With ωB97X-D3(BJ), we obtain for an intermediate complex in the gas-phase protolytic reaction between Ta(OH)₂Br₃ and H₂O forming Ta(OH)₃Br₂ and HBr (S = 0, reacting bonds present: only the original H-O and the newly formed Ta-O) an entropy at 298 K and 1 bar relative to the separated reactants of -146.8 J/(mol K) and a total Hirshfeld charge on the first reactant's atoms of -0.13 e.
With ωB97X-D3(BJ), we obtain for the reactant complex of the gas-phase protolysis Al(CH3CH(CH3)O)(CH3)2 + CH3CH2OH → Al(CH3CH(CH3)O)(CH3CH2O)(CH3) + CH4 (S = 0) an entropy at 298 K and 1 bar relative to the separated reactants of -183.8 J/(mol K) and a total Hirshfeld charge on the first reactant's atoms of -0.28 e.
Calculations on the gas-phase GaHF₂ + AlH₃ ligand-exchange product complex before dissociation into GaH₂F and AlH₂F (S = 0) with ωB97X-D3(BJ) yield an entropy at 298 K and 1 bar relative to the separated reactants of -141.7 J/(mol K), a Ga-Al distance (additional bond between the two reactants) of 2.72 Å, a Ga-Al Mayer bond order (additional bond between the two reactants) of 0.20, a Ga-H distance (additional bond between the two reactants) of 1.72 Å, a Ga-H Mayer bond order (additional bond between the two reactants) of 0.51 and a F-Al distance (additional bond between the two reactants) of 1.76 Å.
With ωB97X-D3(BJ), we obtain for the pre-reactive complex for gas-phase ligand exchange between SiH₂(CH₃)₂ and AlH₃ to form SiH₃CH₃ and AlH₂(CH₃) (S = 0) an entropy at 298 K and 1 bar relative to the separated reactants of -120.7 J/(mol K), a Si-Al distance (additional bond between the two reactants) of 3.03 Å, a Si-Al Mayer bond order (additional bond between the two reactants) of 0.16, a H-Al distance (additional bond between the two reactants) of 1.88 Å, a H-Al Mayer bond order (additional bond between the two reactants) of 0.22 and a total Hirshfeld charge on the first reactant's atoms of 0.18 e.
Calculations on the Rh(CH₂CHCH₂)(CO)···CH₃OH precursor complex on the gas-phase oxidative-addition pathway to RhH(CH₂CHCH₂)(CH₃O)(CO) (S = 0) with ωB97X-D3(BJ) yield an entropy at 298 K and 1 bar relative to the separated reactants of -157.0 J/(mol K) and a total Hirshfeld charge on the first reactant's atoms of -0.17 e.
With ωB97X-D3(BJ), we obtain for the pre-reactive complex for gas-phase ligand exchange between MoHCl₃ and BH₃ to form MoH₂Cl₂ and BH₂Cl (total spin 1) an entropy at 298 K and 1 bar relative to the separated reactants of -143.9 J/(mol K), a Mo-B distance (additional bond between the two reactants) of 2.15 Å, a Mo-B Mayer bond order (additional bond between the two reactants) of 0.62, a Mo-H distance (additional bond between the two reactants) of 2.02 Å, a Mo-H Mayer bond order (additional bond between the two reactants) of 0.23 and a H-B distance (additional bond between the two reactants) of 1.26 Å.
Calculations on the product complex of the gas-phase ligand exchange Ru(C2H5)Cp(CO)2 + TiCl4 → RuCpCl(CO)2 + Ti(C2H5)Cl3 (S = 0) with ωB97X-D3(BJ) yield an entropy at 298 K and 1 bar relative to the separated reactants of -161.6 J/(mol K) and a total Hirshfeld charge on the first reactant's atoms of 0.34 e.
Calculations on the reactant adduct in the vapor-phase protolysis step Sn(CH₃O)Cl₃ + CH₃OH → Sn(CH₃O)₂Cl₂ + HCl (S = 0) with ωB97X-D3(BJ) yield an entropy at 298 K and 1 bar relative to the separated reactants of -163.0 J/(mol K) and a total Hirshfeld charge on the first reactant's atoms of -0.20 e.
With ωB97X-D3(BJ), we obtain for the entrance-channel complex of the gas-phase WCl₅ + GeH₃ → WCl₄ + GeH₃Cl abstraction (total spin 1) an entropy at 298 K and 1 bar relative to the separated reactants of -149.0 J/(mol K), a W-Ge distance (additional bond between the two reactants) of 3.19 Å, a W-Ge Mayer bond order (additional bond between the two reactants) of 0.24, a W-H distance (additional bond between the two reactants) of 2.01 Å, a W-H Mayer bond order (additional bond between the two reactants) of 0.27 and a total Hirshfeld charge on the first reactant's atoms of -0.16 e.
Calculations on the reactant complex of the gas-phase abstraction Al(CH3CH(CH3)O)(CH3)2 + Br → Al(CH3C(CH3)O)(CH3)2 + HBr (doublet state) with ωB97X-D3(BJ) yield an entropy at 298 K and 1 bar relative to the separated reactants of -117.9 J/(mol K), a Al-Br distance (additional bond between the two reactants) of 2.28 Å, a Al-Br Mayer bond order (additional bond between the two reactants) of 1.07, a total Hirshfeld charge on the first reactant's atoms of 0.23 e and a net spin population on the first reactant's atoms of 0.96.
With ωB97X-D3(BJ), we obtain for the gas-phase Nb(N(CH₃)₂)5···H reactant complex of the abstraction giving Nb(CH₃NCH₂)(N(CH₃)₂)4 + H₂ (doublet state) an entropy at 298 K and 1 bar relative to the separated reactants of -88.8 J/(mol K), a Nb-H distance (additional bond between the two reactants) of 1.79 Å, a Nb-H Mayer bond order (additional bond between the two reactants) of 0.85, a total Hirshfeld charge on the first reactant's atoms of 0.12 e and a net spin population on the first reactant's atoms of 0.93.
With ωB97X-D3(BJ), we obtain for the reactant adduct in the vapor-phase protolysis step In(CH₃O)₂F + CH₃OH → In(CH₃O)₃ + HF (S = 0) an entropy at 298 K and 1 bar relative to the separated reactants of -146.1 J/(mol K) and a total Hirshfeld charge on the first reactant's atoms of -0.21 e.